crystal & symmetry & functional & result \\
\hline
K2ScP2S7 & P-1 & r2SCAN+rVV10 & mean Bader basin volume (K) 21.9 Å³; mean Bader basin volume (Sc) 10.6 Å³; mean Bader basin volume (P) 10.4 Å³; mean Bader basin volume (S) 30.6 Å³ \\
Pd3Au2Sn8 & Cmmm & r2SCAN meta-GGA & interband ε2 (0.5 eV) 147; interband ε2 (0.75 eV) 79; interband ε2 (1 eV) 57; interband ε2 (1.25 eV) 38; interband ε2 (1.5 eV) 24; interband ε2 (2 eV) 14 \\
Zn3Ta2O8 & C2/c & r2SCAN meta-GGA & shear modulus 45.8 GPa; Young's modulus 123 GPa; Poisson ratio 0.35; density 7.16 g/cm³; hydrostatic bulk modulus 129 GPa; universal anisotropy index 0.96 \\
C14H26CdN2O14S2 & P-1 & r2SCAN+rVV10 & mean Bader basin volume (N) 15.1 Å³; mean Bader basin volume (H) 3.5 Å³; mean Bader basin volume (Cd) 14.7 Å³; mean Bader basin volume (C) 10.5 Å³; mean Bader basin volume (O) 17.8 Å³; mean Bader basin volume (S) 5.1 Å³ \\
K8Li3Cr4O16 & P1 & r2SCAN+U & states at the Fermi level per eV per atom of its element (Cr 3d) 1.09; states at the Fermi level per eV per atom of its element (O 2p) 0.25 \\
Y2Mn3Si5 & P4/mnc & r2SCAN meta-GGA & field gradient Vzz (Y) 5.87 ×10²¹ V/m²; field gradient's asymmetry (Y) 0.66 \\
Y2PdIn8 & P4/mmm & r2SCAN meta-GGA & mean Bader charge (Y) 1.47 e; mean Bader charge (Pd) -0.87 e; mean Bader charge (In) -0.26 e \\
RuAs3 & P-1 & r2SCAN shifted to the HSE06 gap & refractive index at 589 nm (at 11° from a) 4.77; refractive index at 589 nm (nearly perpendicular to the ac plane) 4.98; refractive index at 589 nm (at 14° from c) 5.18 \\